- Sc$_{3}$Ni$_{2}$Zn [P4/mmm, #123], -2.4% (100) biaxial strain: DFT (r2SCAN) V/N 16.1 Å³/atom
- RaPbTeO$_{6}$ [P312, #149]: DFT (r2SCAN) a 5.514 Å, c lattice constant 5.914 Å, mass density 7.004 g/cm³, avg. NN distance r$_{NN}$ 2.064 Å